DFT results

Compound, System, Method, Remark, Result
the reaction CO2* → CO* + O* on Ir(100), -, optB88-vdW//rev-vdW-DF2, the same calculation in rev-vdW-DF2 missed its lab check, "intrinsic activation energy of the surface step, from the adsorbed reactant 0.05 eV; apparent activation energy relative to the gas-phase reactant -0.20 eV"
the reaction Rh(EtCp)(cod)* → Rh(EtCp)* + cod* on Rh(211) precovered with 11.2 H per nm², "1.78 nm² cell, cod: 1,5-cyclooctadiene", optB88-vdW//rev-vdW-DF2, "the same calculation in rev-vdW-DF2 missed its lab check on clean surfaces' barriers; an adsorbate's ring lies on the surface, and has nearly left its metal; the barrier may be too high, as the path starts above the reactants' lowest state; a lower path, on which other bonds change too, may exist; DFT didn't follow the whole path", "intrinsic activation energy of the surface step, from the adsorbed reactant 1.62 eV"
the reaction Ru(Me-amd)2(CO)2* → Ru(Me-amd)(CO)2* + Me-amd* on Ru(0001) precovered with 5.0 O per nm², "1.59 nm² cell, Me-amd: N,N'-dimethylacetamidinate", r2SCAN+rVV10//rev-vdW-DF2, the same calculation in rev-vdW-DF2 missed its lab check on clean surfaces' barriers, "intrinsic activation energy of the surface step, from the adsorbed reactant 0.52 eV; apparent activation energy relative to the gas-phase reactant -4.03 eV"